Relaxed structures from a DFT study of Si on Ga's site next to Te on P's site in GaP (F-43m)

They can include metastable forms and reference structures, such as a clean host or a free molecule. Learned potentials proposed many of the starting structures, and made any amorphous part.

A periodic cell (Ga127P127SiTe, charge +2), relaxed in HSE06:
256
Lattice="-10.9302 10.9302 10.9302 10.9302 -10.9302 10.9302 10.9302 10.9302 -10.9302" pbc="T T T"
Ga 10.916 8.227 -8.227
P 12.307 6.861 -6.861
P 9.557 9.573 -6.837
Ga 10.737 5.641 -5.642
Ga 8.156 8.239 -5.48
Ga 8.192 13.664 -5.469
P 6.805 4.099 -4.099
Te 12.268 4.071 -4.072
P 9.523 6.879 -4.09
P 6.813 9.582 -4.096
P 6.83 15.028 -4.099
Ga 8.177 5.457 -2.765
Ga 5.442 2.726 -2.726
Ga 16.429 2.736 -2.736
Ga 5.467 8.19 -2.738
Ga 10.934 8.231 -2.736
Ga 2.735 10.925 -2.735
Ga 8.195 10.938 -2.736
Ga 5.465 13.662 -2.734
Ga 2.733 16.397 -2.733
Si 10.795 2.597 -2.598
Ga 13.837 5.639 -2.542
P 6.808 1.358 -1.358
P 12.245 1.371 -1.371
P 17.767 1.365 -1.365
P 9.568 4.048 -1.371
P 4.091 4.098 -1.365
P 6.844 6.815 -1.367
P 4.104 9.555 -1.369
P 9.562 9.57 -1.365
P 6.832 12.297 -1.368
P 4.099 15.028 -1.369
P 15.076 4.09 -1.326
P 12.287 6.879 -1.326
Ga 5.445 -0.015 0.014
Ga 10.885 -0.034 0.034
Ga 16.392 0.005 -0.005
Ga 2.725 2.731 0.002
Ga 8.163 2.687 0.034
Ga 13.654 2.765 0.02
Ga 0.001 5.468 0.005
Ga 5.461 5.458 -0.003
Ga 10.962 5.457 0.02
Ga 2.736 8.183 -0.012
Ga 8.202 8.195 -0.005
Ga 5.472 10.922 -0.009
Ga 2.738 13.655 -0.013
Ga 5.462 16.39 -0.003
Ga 2.727 19.125 -0.003
P 1.363 9.546 1.349
P 1.366 15.029 1.349
P 1.368 -1.355 1.355
P 6.825 -1.373 1.372
P 12.296 -1.366 1.366
P 17.754 -1.361 1.361
P -1.366 1.367 1.366
P 4.093 1.367 1.37
P 9.555 1.358 1.389
P 15.012 1.366 1.353
P 1.364 4.099 1.367
P 6.831 4.099 1.366
P 12.296 4.099 1.392
P -1.364 6.837 1.375
P 4.101 6.825 1.362
P 9.564 6.815 1.353
P 6.836 9.557 1.361
P 4.103 12.29 1.357
P 4.097 17.761 1.365
Ga 5.459 -2.738 2.738
Ga 10.924 -2.736 2.736
Ga 16.383 -2.724 2.724
Ga 2.727 0.003 2.735
Ga 13.655 0.003 2.736
Ga 19.119 0.009 2.725
Ga -0.001 2.734 2.732
Ga 5.461 2.727 2.736
Ga 16.387 2.738 2.73
Ga -2.721 5.469 2.747
Ga 2.734 5.46 2.729
Ga 8.2 5.458 2.737
Ga 0.005 8.2 2.74
Ga 5.473 8.185 2.724
Ga 10.935 8.19 2.73
Ga -2.728 10.935 2.735
Ga 2.747 10.889 2.692
Ga 8.206 10.922 2.725
Ga 5.494 13.649 2.703
Ga 0.004 13.667 2.699
Ga 2.725 16.388 2.707
Ga 8.183 -0.015 2.752
Ga 10.923 2.726 2.755
Ga 13.675 5.477 2.752
P 6.832 -4.1 4.1
P 12.296 -4.097 4.097
P 17.75 -4.092 4.092
P 4.097 -1.365 4.1
P 9.564 -1.37 4.104
P 15.023 -1.362 4.096
P 1.365 1.369 4.099
P 6.827 1.367 4.104
P 12.296 1.365 4.106
P 17.752 1.368 4.093
P -1.363 4.097 4.104
P 4.1 4.098 4.097
P 9.562 4.098 4.106
P 15.03 4.099 4.104
P -4.095 6.834 4.105
P 1.366 6.826 4.097
P 6.835 6.825 4.096
P 12.297 6.833 4.104
P -1.367 9.577 4.115
P 4.105 9.553 4.092
P 9.566 9.555 4.093
P -4.086 12.297 4.115
P 1.357 12.256 4.051
P 6.84 12.29 4.094
P -1.407 15.02 4.051
P 4.128 15.04 4.069
Ga 2.908 13.471 5.29
Ga 5.506 10.889 5.45
Ga 5.49 -5.472 5.472
Ga 10.93 -5.464 5.464
Ga 16.376 -5.453 5.453
Ga 2.725 -2.707 5.472
Ga 8.2 -2.736 5.47
Ga 13.657 -2.729 5.463
Ga -0.009 0.012 5.459
Ga 5.462 0.003 5.47
Ga 10.928 -0.002 5.472
Ga 16.381 0.012 5.461
Ga 2.733 2.733 5.464
Ga 8.195 2.731 5.472
Ga 13.661 2.736 5.471
Ga -5.462 5.467 5.47
Ga 0.003 5.459 5.467
Ga 5.468 5.46 5.463
Ga 10.933 5.463 5.471
Ga -2.73 8.194 5.472
Ga 2.744 8.178 5.453
Ga 8.209 8.183 5.461
Ga -5.47 10.933 5.472
Ga 0.032 10.91 5.473
Ga 10.932 10.925 5.462
Ga -2.753 13.695 5.474
P 6.849 -6.832 6.832
P 12.294 -6.83 6.83
P 4.128 -4.07 6.82
P 9.566 -4.099 6.832
P 15.023 -4.097 6.831
P 6.842 -1.355 6.829
P 12.296 -1.367 6.833
P 1.365 -1.349 6.832
P -1.37 1.37 6.83
P 4.099 1.369 6.832
P 9.567 1.369 6.833
P 15.024 1.37 6.833
P 1.367 4.096 6.83
P 6.83 4.098 6.833
P 12.298 4.1 6.834
P -6.83 6.833 6.832
P -1.368 6.824 6.832
P 4.1 6.826 6.831
P 9.567 6.826 6.833
P 1.366 9.538 6.831
P 6.849 9.546 6.834
P -4.099 9.564 6.831
P 12.295 9.563 6.832
P 4.146 12.256 6.84
P -1.362 12.301 6.882
Ga 10.93 -8.196 8.195
Ga 8.21 -5.459 8.206
Ga 13.657 -5.467 8.194
Ga 5.494 -2.704 8.211
Ga 10.931 -2.732 8.198
Ga 2.738 0.012 8.206
Ga 8.204 0.007 8.201
Ga 0.002 2.733 8.195
Ga 5.465 2.734 8.198
Ga 10.932 2.735 8.197
Ga -2.735 5.458 8.199
Ga 2.73 5.459 8.194
Ga 8.192 5.468 8.196
Ga -5.469 8.194 8.203
Ga -0.007 8.175 8.204
Ga 5.457 8.2 8.192
Ga 10.929 8.198 8.196
Ga -2.767 10.896 8.242
Ga 2.724 10.91 8.165
Ga 8.205 10.928 8.194
P 12.295 -9.561 9.561
P 9.567 -6.83 9.567
P 6.84 -4.094 9.57
P 12.294 -4.104 9.56
P 4.103 -1.358 9.57
P 9.565 -1.366 9.563
P 1.367 1.37 9.567
P 6.832 1.367 9.563
P 12.298 1.363 9.56
P -1.364 4.097 9.561
P 4.093 4.097 9.56
P 9.56 4.1 9.56
P -4.103 6.826 9.563
P 1.366 6.824 9.565
P 6.822 6.837 9.562
P 12.295 6.832 9.561
P -1.375 9.541 9.572
P -6.837 9.56 9.563
P 4.082 9.577 9.564
P 9.564 9.565 9.563
Ga 10.927 -10.923 10.923
Ga 8.205 -8.195 10.932
Ga 8.206 -2.725 10.939
Ga 0.003 0.007 10.932
Ga 5.472 0.009 10.939
Ga 10.933 -0.002 10.922
Ga -2.726 2.729 10.923
Ga 2.736 2.734 10.936
Ga 8.195 2.736 10.922
Ga -0.002 5.458 10.932
Ga 5.451 5.469 10.918
Ga 10.922 5.471 10.917
Ga -2.747 8.178 10.945
Ga 2.725 8.194 10.927
Ga 8.189 8.205 10.921
Ga 5.505 -5.45 10.971
Ga 2.747 -2.692 10.971
P 6.848 -6.834 12.314
P 4.105 -4.092 12.307
P 6.836 -1.362 12.304
P 1.363 -1.349 12.314
P -1.365 1.367 12.296
P 4.104 1.368 12.306
P 9.562 1.365 12.29
P -4.088 4.101 12.285
P 1.366 4.097 12.297
P 6.813 4.096 12.279
P -1.366 6.826 12.3
P 4.093 6.834 12.292
P 9.557 6.836 12.288
Ga 8.156 5.48 13.622
Ga 5.473 -2.724 13.675
Ga 2.736 0.012 13.677
Ga 0.001 2.732 13.662
Ga 5.467 2.738 13.67
Ga -2.73 5.46 13.665
Ga 2.727 5.467 13.659
P 4.101 -1.362 15.035
P 1.364 1.37 15.034
P -1.364 4.098 15.029
P 4.093 4.099 15.027
Ga 2.734 -2.729 16.4
Ga -2.72 2.724 16.389
Ga 2.727 2.736 16.397
P -1.363 1.363 17.76
P 4.091 1.365 17.762
Ga 2.725 -0.002 19.129

A periodic cell (Ga127P127SiTe), relaxed in HSE06:
256
Lattice="-10.9302 10.9302 10.9302 10.9302 -10.9302 10.9302 10.9302 10.9302 -10.9302" pbc="T T T"
Ga 10.924 8.221 -8.221
P 12.31 6.866 -6.866
P 9.559 9.572 -6.838
Ga 10.856 5.57 -5.571
Ga 8.178 8.22 -5.474
Ga 8.194 13.663 -5.467
Ga 5.464 16.394 -5.466
P 6.821 4.096 -4.097
P 4.098 6.83 -4.098
P 9.545 6.861 -4.109
P 6.821 9.572 -4.096
P 4.096 12.298 -4.097
P 6.83 15.028 -4.1
Te 12.17 3.973 -3.974
Ga 8.201 5.46 -2.753
Ga 5.453 2.723 -2.723
Ga 16.404 2.737 -2.737
Ga 2.731 5.464 -2.732
Ga 13.767 5.57 -2.66
Ga 5.467 8.19 -2.73
Ga 10.934 8.206 -2.737
Ga 2.734 10.927 -2.732
Ga 8.198 10.93 -2.734
Ga 5.465 13.662 -2.733
Si 10.173 1.976 -1.977
P 1.367 1.369 -1.369
P 6.809 1.36 -1.36
P 12.294 1.354 -1.354
P 17.76 1.367 -1.367
P 4.095 4.102 -1.364
P 9.551 4.097 -1.354
P 6.838 6.819 -1.368
P 4.1 9.559 -1.367
P 9.564 9.563 -1.367
P 1.366 12.295 -1.367
P 6.833 12.296 -1.368
P 4.097 15.026 -1.368
P 15.058 4.109 -1.348
P 12.306 6.861 -1.348
Ga 5.45 -0.002 0.002
Ga 10.917 -0.021 0.021
Ga 16.386 0.004 -0.004
Ga 2.732 2.734 0.002
Ga 8.176 2.72 0.021
Ga 13.657 2.752 -0.004
Ga -0.001 5.467 0.003
Ga 5.465 5.46 0.007
Ga 10.95 5.46 -0.004
Ga 2.732 8.192 -0.004
Ga 8.201 8.189 -0.004
Ga 0.001 10.931 0
Ga 5.471 10.925 -0.006
Ga 2.735 13.658 -0.005
Ga 5.464 16.392 -0.005
Ga 2.729 19.127 -0.005
P 1.367 -1.354 1.354
P 6.833 -1.364 1.364
P 12.295 -1.39 1.39
P 17.755 -1.362 1.362
P 4.092 1.368 1.372
P 9.557 1.36 1.388
P 15.016 1.368 1.359
P 1.365 4.1 1.367
P 6.806 4.098 1.391
P 12.294 4.096 1.376
P -1.366 6.833 1.371
P 4.097 6.831 1.364
P 9.565 6.819 1.359
P 1.363 9.554 1.359
P 6.835 9.558 1.362
P -1.366 12.297 1.367
P 4.105 12.292 1.359
P 1.367 15.03 1.358
Ga 5.469 -2.728 2.728
Ga 10.933 -2.748 2.748
Ga 16.389 -2.73 2.73
Ga 2.729 0.005 2.733
Ga 8.195 -0.002 2.747
Ga 13.657 -0.007 2.732
Ga 19.122 0.006 2.726
Ga -0.002 2.733 2.732
Ga 5.449 2.736 2.748
Ga 10.92 2.723 2.744
Ga 16.387 2.73 2.73
Ga -2.729 5.464 2.738
Ga 2.731 5.466 2.733
Ga 8.19 5.46 2.733
Ga 13.663 5.466 2.735
Ga -0.003 8.2 2.74
Ga 5.467 8.192 2.73
Ga 10.927 8.19 2.73
Ga -2.729 10.934 2.741
Ga 2.741 10.911 2.71
Ga 8.203 10.925 2.726
Ga 0.004 13.667 2.724
Ga 5.488 13.658 2.709
Ga 2.734 16.398 2.715
P 6.837 -4.095 4.095
P 12.298 -4.11 4.11
P 17.756 -4.095 4.095
P 4.102 -1.36 4.095
P 9.565 -1.372 4.105
P 15.028 -1.364 4.1
P 1.363 1.368 4.1
P 6.825 1.368 4.105
P 12.299 1.364 4.102
P 17.756 1.367 4.097
P -1.365 4.097 4.101
P 4.087 4.101 4.11
P 9.561 4.102 4.102
P 15.027 4.098 4.099
P -4.098 6.83 4.099
P 1.365 6.831 4.1
P 6.833 6.831 4.1
P 12.295 6.83 4.099
P -1.365 9.571 4.111
P 4.102 9.559 4.095
P 9.564 9.559 4.097
P -4.092 12.298 4.111
P 1.376 12.279 4.069
P 6.838 12.292 4.092
P -1.385 15.039 4.069
P 4.133 15.043 4.065
Ga 2.837 13.59 5.36
Ga 5.482 -5.463 5.463
Ga 10.931 -5.471 5.471
Ga 16.392 -5.464 5.464
Ga 2.734 -2.715 5.463
Ga 8.202 -2.733 5.468
Ga 13.663 -2.733 5.466
Ga -0.005 0.005 5.462
Ga 5.464 0.005 5.468
Ga 10.931 -0.001 5.465
Ga 16.389 0.004 5.466
Ga 2.726 2.734 5.471
Ga 8.196 2.734 5.466
Ga 13.661 2.732 5.466
Ga -0.002 5.464 5.466
Ga 5.464 5.466 5.466
Ga 10.929 5.464 5.466
Ga -2.74 8.198 5.47
Ga 2.733 8.195 5.464
Ga 8.201 8.192 5.466
Ga 13.661 8.197 5.464
Ga -5.466 10.924 5.47
Ga 0.019 10.934 5.47
Ga 5.487 10.911 5.456
Ga 10.93 10.927 5.464
Ga -2.73 13.683 5.47
P 6.839 -6.83 6.83
P 12.297 -6.835 6.835
P 4.133 -4.065 6.817
P 9.565 -4.1 6.834
P 1.367 -1.358 6.83
P 6.843 -1.355 6.83
P 12.297 -1.367 6.833
P -1.369 1.367 6.831
P 4.097 1.368 6.834
P 9.566 1.369 6.83
P 1.362 4.1 6.835
P 6.83 4.1 6.833
P 12.293 4.096 6.831
P -1.369 6.829 6.828
P 4.097 6.831 6.833
P 9.565 6.829 6.833
P 15.018 6.82 6.829
P -4.124 9.54 6.832
P 1.363 9.554 6.834
P 6.839 9.554 6.834
P 12.295 9.563 6.831
P -1.379 12.284 6.833
P 4.128 12.279 6.821
Ga 10.93 -8.198 8.198
Ga 8.202 -5.462 8.202
Ga 5.488 -2.71 8.203
Ga 10.931 -2.732 8.199
Ga 2.735 0.005 8.202
Ga 8.204 0.007 8.199
Ga -0.001 2.733 8.198
Ga 5.465 2.733 8.199
Ga 10.929 2.732 8.197
Ga -2.735 5.465 8.197
Ga 2.731 5.465 8.199
Ga 8.194 5.467 8.198
Ga 13.656 5.459 8.196
Ga -5.481 8.183 8.194
Ga -0.01 8.186 8.207
Ga 5.457 8.201 8.2
Ga 10.929 8.198 8.197
Ga -8.199 10.929 8.197
Ga -2.754 10.909 8.21
Ga 2.727 10.934 8.177
Ga 8.197 10.931 8.196
P 9.564 -6.831 9.566
P 6.838 -4.092 9.568
P 12.294 -4.101 9.562
P 4.105 -1.359 9.568
P 9.565 -1.364 9.565
P 1.366 1.367 9.566
P 6.833 1.368 9.565
P -1.364 4.1 9.561
P 4.096 4.097 9.562
P 9.562 4.099 9.563
P -4.106 6.826 9.562
P 1.369 6.829 9.566
P 6.826 6.833 9.563
P 12.293 6.83 9.562
P -1.373 9.542 9.57
P -6.838 9.558 9.562
P 4.085 9.571 9.562
P 9.563 9.567 9.562
Ga 10.929 -10.923 10.923
Ga 8.197 -8.196 10.93
Ga 5.487 -5.457 10.949
Ga 2.74 -2.711 10.949
Ga 8.203 -2.727 10.936
Ga 0.001 0 10.93
Ga 5.471 0.006 10.936
Ga -2.726 2.731 10.923
Ga 2.734 2.732 10.933
Ga 8.198 2.734 10.93
Ga 0.001 5.465 10.932
Ga 5.459 5.465 10.926
Ga 10.925 5.468 10.926
Ga -2.735 8.183 10.932
Ga 2.727 8.198 10.937
Ga 8.191 8.204 10.925
P 9.563 -9.562 12.294
P 6.838 -6.834 12.306
P 4.102 -4.095 12.302
P 1.363 -1.359 12.306
P 6.835 -1.362 12.303
P -1.365 1.366 12.294
P 4.1 1.367 12.301
P -4.088 4.1 12.285
P 1.366 4.098 12.298
P 6.821 4.096 12.289
P -6.828 6.835 12.291
P -1.365 6.826 12.303
P 4.098 6.83 12.295
P 9.559 6.838 12.289
Ga 8.178 5.474 13.641
Ga 5.467 -2.73 13.668
Ga 2.731 0.004 13.669
Ga 0 2.731 13.662
Ga 5.467 2.73 13.671
Ga -2.728 5.462 13.663
Ga 2.733 5.464 13.663
P 4.097 -1.365 15.029
P 1.364 1.368 15.031
P -1.365 4.096 15.031
P 4.098 4.098 15.03
Ga -2.728 2.728 16.392
Ga 2.731 2.732 16.396
P -1.366 1.364 17.761
P 4.095 1.364 17.759

A periodic cell (Ga127P127SiTe, charge +2), relaxed in DD-r2SCAN (10.7% exact exchange):
256
Lattice="-10.8878 10.8878 10.8878 10.8878 -10.8878 10.8878 10.8878 10.8878 -10.8878" pbc="T T T"
Ga 10.874 8.195 -8.195
P 12.259 6.835 -6.835
P 9.52 9.535 -6.81
Ga 10.696 5.619 -5.619
Ga 8.124 8.207 -5.458
Ga 8.16 13.611 -5.447
P 6.779 4.083 -4.083
Te 12.225 4.059 -4.059
P 9.486 6.852 -4.074
P 6.786 9.544 -4.08
P 6.803 14.969 -4.082
Ga 8.144 5.437 -2.753
Ga 5.421 2.715 -2.715
Ga 16.364 2.725 -2.725
Ga 5.445 8.159 -2.727
Ga 10.891 8.199 -2.725
Ga 2.724 10.882 -2.723
Ga 8.163 10.895 -2.725
Ga 5.443 13.609 -2.723
Ga 2.722 16.333 -2.722
Si 10.751 2.586 -2.586
Ga 13.785 5.62 -2.531
P 6.782 1.352 -1.352
P 12.201 1.362 -1.362
P 17.698 1.359 -1.359
P 9.527 4.035 -1.362
P 4.075 4.082 -1.359
P 6.816 6.79 -1.36
P 4.087 9.518 -1.363
P 9.524 9.533 -1.359
P 6.805 12.249 -1.362
P 4.082 14.97 -1.363
P 15.018 4.074 -1.32
P 12.239 6.852 -1.32
Ga 5.424 -0.015 0.015
Ga 10.843 -0.036 0.036
Ga 16.329 0.004 -0.004
Ga 2.715 2.72 0.002
Ga 8.13 2.678 0.036
Ga 13.602 2.753 0.022
Ga 0.001 5.447 0.006
Ga 5.439 5.437 -0.003
Ga 10.918 5.437 0.022
Ga 2.725 8.152 -0.011
Ga 8.17 8.164 -0.004
Ga 5.451 10.879 -0.009
Ga 2.727 13.602 -0.012
Ga 5.44 16.326 -0.003
Ga 2.716 19.051 -0.003
P 1.363 -1.35 1.35
P 14.955 1.36 1.349
P 9.526 6.79 1.349
P 1.357 9.509 1.344
P 1.36 14.97 1.344
P 6.798 -1.367 1.367
P 12.249 -1.362 1.362
P 17.685 -1.357 1.357
P -1.361 1.362 1.361
P 4.077 1.361 1.365
P 9.518 1.352 1.384
P 1.359 4.082 1.362
P 6.803 4.083 1.362
P 12.248 4.083 1.387
P -1.36 6.81 1.37
P 4.085 6.799 1.357
P 6.809 9.52 1.357
P 4.087 12.242 1.353
P 4.081 17.692 1.36
Ga 5.438 -2.728 2.728
Ga 10.881 -2.726 2.726
Ga 16.319 -2.714 2.714
Ga 2.716 0.003 2.725
Ga 8.151 -0.015 2.742
Ga 13.602 0.003 2.727
Ga 19.045 0.009 2.715
Ga -0.001 2.723 2.722
Ga 5.439 2.716 2.726
Ga 10.881 2.715 2.745
Ga 16.324 2.727 2.72
Ga -2.711 5.448 2.737
Ga 2.723 5.439 2.719
Ga 8.168 5.437 2.727
Ga 13.621 5.456 2.741
Ga 0.005 8.168 2.73
Ga 5.452 8.154 2.714
Ga 10.892 8.159 2.72
Ga 2.736 10.846 2.681
Ga -2.718 10.892 2.724
Ga 8.174 10.879 2.715
Ga 0.003 13.613 2.689
Ga 5.473 13.596 2.693
Ga 2.714 16.325 2.697
P 1.352 12.208 4.035
P -1.402 14.962 4.036
P 6.805 -4.084 4.084
P 12.248 -4.082 4.082
P 17.681 -4.076 4.077
P 4.081 -1.36 4.084
P 9.527 -1.365 4.089
P 14.964 -1.357 4.081
P 1.359 1.363 4.083
P 6.801 1.361 4.089
P 12.248 1.359 4.09
P 17.683 1.363 4.078
P -1.358 4.081 4.088
P 4.083 4.082 4.082
P 9.525 4.082 4.09
P 14.971 4.083 4.089
P -4.08 6.807 4.089
P 1.361 6.8 4.082
P 6.808 6.799 4.081
P 12.249 6.806 4.089
P -1.362 9.539 4.098
P 4.089 9.516 4.077
P 9.528 9.518 4.078
P -4.071 12.248 4.098
P 6.813 12.242 4.078
P 4.113 14.981 4.053
Ga 2.897 13.419 5.269
Ga 10.887 -5.443 5.443
Ga 16.312 -5.432 5.432
Ga 8.168 -2.725 5.45
Ga 13.604 -2.719 5.443
Ga -0.009 0.012 5.439
Ga 5.44 0.003 5.45
Ga 16.317 0.012 5.44
Ga 2.722 2.722 5.443
Ga 13.607 2.725 5.45
Ga -5.441 5.445 5.449
Ga 0.003 5.438 5.446
Ga 5.447 5.439 5.443
Ga 10.89 5.442 5.45
Ga 2.733 8.147 5.432
Ga 8.177 8.152 5.44
Ga 5.484 10.846 5.429
Ga 10.889 10.882 5.441
Ga 5.468 -5.451 5.451
Ga 2.714 -2.697 5.451
Ga 10.885 -0.002 5.451
Ga 8.163 2.72 5.451
Ga -2.72 8.161 5.451
Ga -5.449 10.891 5.451
Ga 0.031 10.866 5.451
Ga -2.744 13.641 5.451
P 6.821 -6.806 6.806
P 12.246 -6.804 6.804
P 4.112 -4.053 6.794
P 9.529 -4.083 6.806
P 14.965 -4.082 6.805
P 12.248 -1.362 6.807
P 1.36 -1.344 6.806
P 6.816 -1.35 6.803
P -1.365 1.364 6.804
P 4.082 1.363 6.806
P 9.529 1.364 6.807
P 14.965 1.365 6.808
P 1.362 4.08 6.804
P 6.803 4.082 6.807
P 12.25 4.084 6.808
P -6.805 6.806 6.806
P -1.363 6.798 6.806
P 4.084 6.8 6.805
P 9.53 6.8 6.808
P -4.085 9.526 6.805
P 1.36 9.501 6.805
P 6.822 9.508 6.808
P 12.247 9.526 6.806
P 4.13 12.208 6.814
P -1.36 12.25 6.853
Ga 2.714 10.866 8.135
Ga 10.887 -8.164 8.164
Ga 8.177 -5.439 8.174
Ga 13.603 -5.446 8.163
Ga 5.473 -2.692 8.18
Ga 10.889 -2.722 8.167
Ga 2.727 0.012 8.174
Ga 8.172 0.007 8.169
Ga 0.001 2.722 8.164
Ga 5.443 2.723 8.167
Ga 10.889 2.724 8.166
Ga -2.725 5.437 8.168
Ga 2.719 5.438 8.163
Ga 8.16 5.447 8.165
Ga -0.007 8.143 8.173
Ga -5.449 8.162 8.172
Ga 5.436 8.168 8.161
Ga 10.886 8.166 8.165
Ga -2.758 10.852 8.21
Ga 8.173 10.886 8.163
P 12.247 -9.524 9.524
P 9.53 -6.804 9.531
P 6.813 -4.078 9.533
P 12.246 -4.088 9.523
P 4.087 -1.352 9.533
P 9.527 -1.361 9.526
P 1.362 1.364 9.531
P 6.805 1.362 9.526
P 12.25 1.357 9.524
P -1.359 4.081 9.524
P 4.077 4.081 9.523
P 9.523 4.084 9.524
P -4.087 6.799 9.527
P 1.36 6.798 9.529
P 6.795 6.81 9.525
P 12.247 6.805 9.525
P -6.811 9.523 9.527
P -1.37 9.504 9.536
P 4.067 9.539 9.528
P 9.527 9.527 9.526
Ga 10.884 -10.881 10.881
Ga 8.173 -8.163 10.89
Ga 5.484 -5.429 10.93
Ga 2.736 -2.681 10.93
Ga 8.174 -2.715 10.897
Ga 0.002 0.007 10.89
Ga 5.451 0.009 10.897
Ga 10.89 -0.002 10.881
Ga -2.715 2.719 10.881
Ga 2.724 2.723 10.893
Ga 8.163 2.725 10.881
Ga -0.002 5.437 10.89
Ga 5.429 5.448 10.876
Ga 10.879 5.449 10.876
Ga -2.737 8.146 10.903
Ga 2.714 8.161 10.885
Ga 8.157 8.173 10.879
P -1.361 1.362 12.249
P 9.524 1.359 12.243
P -4.072 4.085 12.238
P 6.786 4.08 12.232
P 4.076 6.807 12.245
P 9.52 6.81 12.24
P 6.822 -6.808 12.267
P 4.089 -4.076 12.26
P 6.809 -1.357 12.256
P 1.357 -1.344 12.267
P 4.087 1.363 12.258
P 1.36 4.081 12.25
P -1.361 6.799 12.253
Ga 5.452 -2.714 13.622
Ga 2.725 0.012 13.624
Ga 0.001 2.721 13.61
Ga 5.445 2.727 13.617
Ga -2.72 5.439 13.613
Ga 2.716 5.446 13.607
Ga 8.124 5.459 13.569
P 4.085 -1.357 14.977
P 1.358 1.365 14.976
P -1.359 4.082 14.971
P 4.077 4.083 14.97
Ga 2.723 -2.719 16.337
Ga -2.71 2.714 16.327
Ga 2.716 2.725 16.334
P -1.358 1.357 17.692
P 4.075 1.359 17.694
Ga 2.715 -0.002 19.056
